According to transition-state theory on rev-vdW-DF2//r²SCAN+rVV10, the reaction [C8H17O3P]H* + HfCp(NMe2)3 → [C8H17O3P]Hf(C5H5)(NMe2)2* + HNMe2 (HfCp(NMe2)3 = (cyclopentadienyl)tris(dimethylamido)hafnium) at a full inhibitor layer of octylphosphonic acid (bound by OctPO3H2 → PC8H18O3* + ½ H2; 5.4 per nm²) on bare Cu(111) (1.48 nm² cell, gas at 10 Pa) (remark: not checked against measurements; from a constrained structure, not a true saddle; the final products' energy is unknown; with estimated vibrations) has a log10(r_net / s⁻¹) per site at 150 °C, competing reactions neglected of -130.2, a log10(r_net / s⁻¹) per site at 250 °C, competing reactions neglected of -105.8 and a log10(r_net / s⁻¹) per site at 350 °C, competing reactions neglected of -89.2.
At the transition-state theory on HSE06-D3(BJ)//r²SCAN+rVV10 level, the reaction [C2H3O2]* + RuCpEt(CO)2 → [C2H3O2]Ru(C5H5)Et(CO)* + CO (RuCpEt(CO)2 = dicarbonyl(cyclopentadienyl)(ethyl)ruthenium) at a full inhibitor layer of acetic acid (bound by AcOH + OH* → C2H3O2* + H2O; 3.4 per nm²), less one molecule per cell, on amorphous SiO₂ with 4.1×10¹⁴ OH/cm² (1.45 nm² surface unit cell, gas-phase pressure of 10 Pa) (remark: not checked against measurements; an unconfirmed saddle; one patch of a glass that a learned potential made; the slab has a lower form; with estimated vibrations) shows a log10(r_net / s⁻¹) per site at 150 °C, competing reactions neglected of -24.7, a log10(r_net / s⁻¹) per site at 250 °C, competing reactions neglected of -20.2 and a log10(r_net / s⁻¹) per site at 350 °C, competing reactions neglected of -17.1.
At the transition-state theory on r²SCAN+rVV10 level, the reaction HfCl4 → HfCl3* + Cl* at a full inhibitor layer of 2,2,6,6-tetramethyl-3,5-heptanedione (enol) (bound by Hthd → C11H19O2* + ½ H2; 1.3 per nm²) on clean W(110) surface (1.48 nm² surface unit cell, gas-phase pressure of 10 Pa) (remark: not checked against measurements; from a constrained structure, not a true saddle; the top may be a constrained point on the way into the layer; with estimated vibrations) shows a log10 A (s⁻¹), reaction from the adsorbed state, 250 °C of 11.6.
According to transition-state theory on optB88-vdW//r²SCAN+rVV10, tetrakis(ethylmethylamido)hafnium adsorbed on amorphous Si3N4 with 4.3 F and 4.3 NH per nm² (1.16 nm² cell, gas at 10 Pa) (remark: not checked against measurements; crowded by its periodic images; one patch of a glass that a learned potential made; the slab has a lower form) has a log10(equilibrium coverage) of the molecularly adsorbed species at 250 °C, as a fraction of sites and with reactions neglected of -4.4.
At the optB88-vdW//r²SCAN+rVV10 level, the reaction [C6H5N]H* + ZnEt2 → [C6H5N]ZnEt* + C2H6 (ZnEt2 = diethylzinc) at a full inhibitor layer of aniline (bound by aniline + OH* → C6H6N* + H2O; 4.2 per nm²) on amorphous HfO₂ with 6.7×10¹⁴ OH/cm² (simulation cell cross-section 1.19 nm²) (remark: not checked against measurements; one patch of a glass that a learned potential made) shows a transition-state energy relative to the separated reactants of 1.09 eV, a barrier height measured from the adsorbed state of 1.77 eV, a reaction energy to the adsorbed products, relative to the separated reactants of -0.48 eV and a ΔE_rxn (separated reactants → separated products) of -0.38 eV.
According to transition-state theory on optB88-vdW//r²SCAN+rVV10, the reaction MoH2(C5H5)* + H2 → MoH3* + CpH on hydroxylated monoclinic ZrO2(-111), with 4.5 bridging OH per nm², carrying the product of O-H* + MoCp2H2 → O-MoH2(C5H5)* + CpH (1.33 nm² surface unit cell, gas-phase pressure of 10 Pa) (remark: not checked against measurements; the saddle covers only part of the step) has a kB T² d ln k/dT for the reaction from the adsorbed state at 250 °C of 0.61 eV, a lg(k/s⁻¹) for the reaction starting from the adsorbed state, 250 °C of 4.5, a log kb (base 10, backward reaction, s⁻¹) at 250 °C of 10.0 and a log10 of the reactive sticking coefficient at 250 °C of -14.0.
According to r²SCAN+rVV10, ethanol adsorbed on bare TaN(100) (cubic, distorted) (simulation cell cross-section 1.54 nm²) (remark: not checked against measurements; a structure isn't fully relaxed; the ideal slab's distortion is peculiar to this cell) has a molecular ΔE_ads (negative for binding) of -1.29 eV.
At the ωB97M-V//r²SCAN+rVV10 level, H2 adsorbed on amorphous Al2O3 with 7.2 OH per nm², carrying the product of Mo(MeCp)(CO)2(NO) → Mo(MeCp)(CO)(NO)* + CO (simulation cell cross-section 1.11 nm²) (remark: not checked against measurements; one patch of a glass that a learned potential made; the slab has a lower form) shows a molecular ΔE_ads (negative for binding) of -0.14 eV.
According to transition-state theory on optB88-vdW//r²SCAN+rVV10 (no better than guessing on published processes), the initial uptake of trichloro(cyclopentadienyl)hafnium with no inhibitor on disordered RuO2 layer on Ru(0001), with 3.8 OH per nm² (a model of ruthenium's native oxide) versus amorphous SiO2 with 4.1 OH per nm² (precursor at 10 Pa) (remark: r2SCAN+rVV10 missed its lab check on sticking probabilities; first steps on ideal surfaces, not a film's selectivity; one patch of a glass that a learned potential made; the slab has a lower form; this approach missed its lab check on selectivity; uptake on SiO2 may be too low; uptake on oxidised Ru may be too high) has a log₁₀(r(oxidised Ru)/r(SiO₂)), T = 150 °C of 0.2, a log₁₀(r(oxidised Ru)/r(SiO₂)), T = 250 °C of 1.0 and a log₁₀(r(oxidised Ru)/r(SiO₂)), T = 350 °C of 1.8.
At the r²SCAN+rVV10 level, H2 adsorbed on Si(100)-(2×1), with one H on each dimer atom, carrying the product of Si-H* + Ru(EtCp)(dmpd) → Si-Ru(EtCp)* + Hdmpd (1.18 nm² cell) (remark: not checked against measurements; the reference surface relaxed to a lower form) shows a molecular ΔE_ads (negative for binding) of -0.25 eV.
According to optB88-vdW//r²SCAN+rVV10, the reaction MoCl5 → MoCl4* + Cl* at a full inhibitor layer of (dimethylamino)dimethyl(3,3,3-trifluoropropyl)silane (bound by SiMe2(C2H4CF3)(NMe2) → SiC7H15NF3* + ½ H2; 2.0 per nm²), less one molecule per cell, on bare Mo(110) (1.54 nm² cell) (remark: not checked against measurements; other bonds change too) has a reaction energy to the adsorbed products, relative to the separated reactants of -7.06 eV.
At the r²SCAN+rVV10 level, the reaction O-H* + MoCl5 → O-MoCl4* + HCl at a full inhibitor layer of aniline (bound by aniline + OH* → C6H6N* + H2O; 3.3 per nm²), less one molecule per cell, on hydroxylated hexagonal La2O3(0001), with 10.0 OH per nm² (1.20 nm² cell) (remark: not checked against measurements; from a constrained structure, not a true saddle; the slab has a lower form; the surface has many forms, and lower ones may exist; the true top may be higher) shows a transition-state energy relative to the separated reactants of -1.88 eV and a change in transition-state energy on inhibition, inhibited minus uninhibited, most favourable site on each surface of 1.79 eV.
According to transition-state theory on optB88-vdW//r²SCAN+rVV10, the reaction Hf(NMe2)4 → C8H23HfN4* + H* (by C-H scission; Hf(NMe2)4 = tetrakis(dimethylamido)hafnium) at a full inhibitor layer of butanethiol (bound by BuSH → C4H9S* + H*; 5.1 per nm²) on clean C54-TiSi₂(001) (1.57 nm² surface unit cell, gas-phase pressure of 10 Pa) (remark: not checked against measurements; a higher saddle may lie on the way; a product has no bond to the surface, and might desorb; an unconfirmed saddle; assumes that the H is carried off; the slab has a lower form; with estimated vibrations) has a log10(r_net / s⁻¹) per site at 150 °C, competing reactions neglected of -36.3, a log10(r_net / s⁻¹) per site at 250 °C, competing reactions neglected of -30.8 and a log10(r_net / s⁻¹) per site at 350 °C, competing reactions neglected of -27.0.
According to r²SCAN+rVV10, the reaction MoCl5 → MoCl4* + Cl* at a full inhibitor layer of benzaldehyde (bound by benzaldehyde → benzaldehyde*; 2.2 per nm²), less one molecule per cell, on clean TiN(100) surface (simulation cell cross-section 1.78 nm²) (remark: not checked against measurements; its electronic state is in doubt; other bonds change too; the inhibitors move aside, over an unknown barrier) has a reaction energy to the adsorbed products, relative to the separated reactants of -5.70 eV.
According to HSE06-D3(BJ)//r²SCAN+rVV10, the reaction N-H* + Ru(dmbd)(CO)3 → N-Ru(CO)3(dmbd·H)* (Ru(dmbd)(CO)3 = tricarbonyl(2,3-dimethylbutadiene)ruthenium) on amorphous Si₂N₂O (1.7 NH₂/nm², 3.4 OH/nm², 3.4 NH/nm²) (simulation cell cross-section 1.18 nm²) (remark: not checked against measurements; its edge-sharing tetrahedra may be unusually reactive; one patch of a glass that a learned potential made; the slab has a lower form) has a reaction energy to the adsorbed products, relative to the separated reactants of 0.69 eV.
At the transition-state theory on HSE06-D3(BJ)//r²SCAN+rVV10 level, the reaction Ru(tmm)(CO)3 → C7H5O3Ru* + H* (by C-H scission; Ru(tmm)(CO)3 = tricarbonyl(trimethylenemethane)ruthenium) at a full inhibitor layer of ethanol (bound by EtOH + OH* → C2H5O* + H2O; 5.7 per nm²) on native cobalt oxide, modelled as wurtzite CoO(0001) with 5.7 bridging OH/nm² (1.40 nm² surface unit cell, gas-phase pressure of 10 Pa) (remark: not checked against measurements; an unconfirmed saddle; the inhibitors move aside, over an unknown barrier; the product can fall back, so it assumes a further step that takes 1 s; with estimated vibrations) shows a log10(r_net / s⁻¹) per site at 150 °C, competing reactions neglected of -42.3, a log10(r_net / s⁻¹) per site at 250 °C, competing reactions neglected of -36.8 and a log10(r_net / s⁻¹) per site at 350 °C, competing reactions neglected of -33.1.
According to transition-state theory on r²SCAN+rVV10 (no better than guessing on published processes), the initial uptake of (cyclopentadienyl)trimethoxohafnium with no inhibitor on bare Cu(111) versus amorphous Ta2O5 with 4.7 OH per nm² (precursor at 10 Pa) (remark: this method missed its lab check on sticking probabilities; first steps on ideal surfaces, not a film's selectivity; one patch of a glass that a learned potential made; the slab has a lower form; this approach missed its lab check on selectivity) has a log10 of the relative uptake rate on Cu(111) versus Ta₂O₅ at 150 °C of -1.2.
At the transition-state theory on rev-vdW-DF2//r²SCAN+rVV10 level, the reaction HfCl4 → HfCl3* + Cl* on bare tetragonal W₂N(001) (β-Mo₂N structure type) (1.46 nm² surface unit cell, gas-phase pressure of 10 Pa) (remark: this method missed its lab check on sticking probabilities; a structure isn't fully relaxed; its electronic state is in doubt; the product can fall back, so it assumes a further step that takes 1 s; the slab has a lower form) shows a log10(r_net / s⁻¹) per site at 150 °C, competing reactions neglected of -7.9, a log10(r_net / s⁻¹) per site at 250 °C, competing reactions neglected of -6.2, a log10(r_net / s⁻¹) per site at 350 °C, competing reactions neglected of -5.1 and a log10(r_net / s⁻¹) per site at 450 °C, competing reactions neglected of -4.2.
At the r²SCAN+rVV10 level, the reaction O-H* + Hf(NMe2)4 → O-Hf(NMe2)3* + HNMe2 (Hf(NMe2)4 = tetrakis(dimethylamido)hafnium) at a full inhibitor layer of acetylacetone (enol) (bound by Hacac + OH* → C5H7O2* + H2O; 2.5 per nm²), less one molecule per cell, on disordered RuO₂/Ru(0001) with 3.8 OH nm⁻², a stand-in for ruthenium's native oxide (simulation cell cross-section 1.57 nm²) (remark: an unconfirmed saddle; one patch of a glass that a learned potential made; other bonds change too) shows a length of the reacting H–N bond in the transition-state structure of 1.02 Å, a length of the reacting Hf–O bond in the transition-state structure of 3.03 Å, a length of the reacting O–H bond in the transition-state structure of 2.20 Å and a length of the reacting Hf–N bond in the transition-state structure of 2.33 Å.
According to transition-state theory on optB88-vdW//r²SCAN+rVV10, the reaction [C2H3O2]* + Ru(tmm)(CO)3 → [C2H3O2]Ru(tmm)(CO)2* + CO (Ru(tmm)(CO)3 = tricarbonyl(trimethylenemethane)ruthenium) at a full inhibitor layer of acetic acid (bound by AcOH + OH* → C2H3O2* + H2O; 4.1 per nm²) on amorphous MoO₃ with an OH density of 4.1 nm⁻², as a model of native Mo oxide (1.46 nm² surface unit cell, gas-phase pressure of 10 Pa) (remark: not checked against measurements; a structure isn't fully relaxed; from a constrained structure, not a true saddle; one patch of a glass that a learned potential made; the reference layer relaxed to a lower form; with estimated vibrations) has a lg(k/s⁻¹) for the reaction starting from the adsorbed state, 250 °C of -3.4.
At the RPBE//r²SCAN+rVV10 level, the reaction RuO4 → RuO3* + O* on clean Ru(101̄0) surface (simulation cell cross-section 0.92 nm²) (remark: not checked against measurements; its electronic state is in doubt; other bonds change too; r2SCAN+rVV10's magnetism here may be an artefact) shows a reaction energy to the adsorbed products, relative to the separated reactants of -4.95 eV.
At the r²SCAN+rVV10 level, the reaction O-H* + Ru(EtCp)2 → O-Ru(EtCp)* + EtCpH (Ru(EtCp)2 = bis(ethylcyclopentadienyl)ruthenium) on hydroxyl-covered wurtzite ZnO(0001) (bridging OH coverage 5.6 nm⁻²) (simulation cell cross-section 1.08 nm²) (remark: the polar slab has an unscreened field) shows a length of the Ru-O bond created by the reaction, measured in the product of 1.96 Å.
According to transition-state theory on optB88-vdW//r²SCAN+rVV10, the reaction Ru(C5H5)Et(CO)* + H2 → RuHEt(CO)* + CpH on AlN(0001), with NH2 on three in four of the top Al atoms and NH3 on the rest, carrying the product of RuCpEt(CO)2 → Ru(C5H5)Et(CO)* + CO (1.00 nm² surface unit cell, gas-phase pressure of 10 Pa) (remark: not checked against measurements; other bonds change too; the polar slab has an unscreened field; the precursor's own reaction is doubtful; with estimated vibrations) has a log10(r_net / s⁻¹) per site at 150 °C, competing reactions neglected of -8.0, a log10(r_net / s⁻¹) per site at 250 °C, competing reactions neglected of -5.5, a log10(r_net / s⁻¹) per site at 350 °C, competing reactions neglected of -4.0 and a log10(r_net / s⁻¹) per site at 450 °C, competing reactions neglected of -3.0.
At the r²SCAN+rVV10 level, H2 adsorbed on amorphous WO3 with 4.1 OH per nm² (a model of tungsten's native oxide), carrying the product of O-H* + Mo(NMe2)4 → O-Mo(NMe2)3* + HNMe2 (simulation cell cross-section 1.46 nm²) (remark: one patch of a glass that a learned potential made; the precursor's own reaction is doubtful) shows a change in the cell's dipole moment on adsorption (positive if its positive end points outward) of 0.00 e Å, a vibrational zero-point term in the adsorption energy of 0.05 eV and an entropy change upon adsorption within the harmonic approximation, T = 250 °C, p = 1 bar of -69 J/(mol K).
According to transition-state theory on optB88-vdW//r²SCAN+rVV10, the reaction [C5H4N]* + MoCl5 → Cl* + [C5H4N]MoCl4* at a full inhibitor layer of pyridine (bound by pyridine → C5H4N* + ½ H2; 4.2 per nm²) on clean Pt(111) surface (1.67 nm² surface unit cell, gas-phase pressure of 10 Pa) (remark: not checked against measurements; each molecule is taken to wait as the bound ion; from a constrained structure, not a true saddle; the adsorbed precursor is ionized, so this holds only at about one per cell; the product can fall back, so it assumes a further step that takes 1 s; with estimated vibrations) has a log10(r_net / s⁻¹) per site at 250 °C, competing reactions neglected of -17.0, a log10(r_net / s⁻¹) per site at 400 °C, competing reactions neglected of -13.3 and a log10(r_net / s⁻¹) per site at 550 °C, competing reactions neglected of -11.7.
According to transition-state theory on optB88-vdW//r²SCAN+rVV10, the reaction Ru(tmm)(CO)3 → Ru(tmm)(CO)2* + CO* (Ru(tmm)(CO)3 = tricarbonyl(trimethylenemethane)ruthenium) on H/Co(0001) (θ = 1 ML, fcc hollows) (0.84 nm² surface unit cell, gas-phase pressure of 10 Pa) (remark: r2SCAN+rVV10 missed its lab check on sticking probabilities; a lower path may exist; another reaction may be faster) has a kB T² d ln k/dT for the reaction from the adsorbed state at 250 °C of 2.08 eV, a lg(k/s⁻¹) for the reaction starting from the adsorbed state, 250 °C of -8.9, a log kb (base 10, backward reaction, s⁻¹) at 250 °C of -1.4 and a log10(forward TOF / s⁻¹) at 250 °C, without the back reaction of -16.9.